{"formula": "ε-TaN(10-10) slab", "sg": "P-62m", "case": "thickness t = 12.0 Å", "xc": "AM05", "remark": "doubtful: it includes the strain energy of another functional's geometry", "surface energy [J/m2]": 3.12}